Computed values

[HSE06] H interstitial near the m-HfO2(001)/a-SiO2 interface, 0.2 Å into the amorphous SiO2 from interface 2, bonded to 1 O at charge +2, bonded to 1 Hf + 1 Si at charge -1 (remark: one site in one model; its rebonding leaves an atom further out short of a bond; the H stays a proton, with its electrons on the stack's own atoms): spin-only total magnetic moment of the supercell, charge state 0 = 1 Bohr magnetons, shortest bond length of the H atom, to O, charge state 0 = 0.966 Å, IAO-based partial atomic charge on H at total charge 0 = 0.39 e, Hirshfeld spin moment of the Si atom carrying the most spin, charge state 0 = 0.69 Bohr magnetons
[HSE06] C atom in an interstitial position near the boundary between nitrided SiO2 and 4H-SiC polar faces, 5.9 Å into the 4H-SiC from interface 1, the Si face, (0001), of 4H-SiC against nitrided SiO2, bonded to 1 C + 2 Si at charge +2, bonded to 1 C + 3 Si at charge -2 (remark: one site in one model; its rebonding leaves an atom further out short of a bond): spin-only total magnetic moment of the supercell, charge state -2 = 0.00 Bohr magnetons, shortest bond distance from the C atom, to a neighboring C, charge state -2 = 1.457 Å, IAO-based partial atomic charge on C at total charge -2 = -0.99 e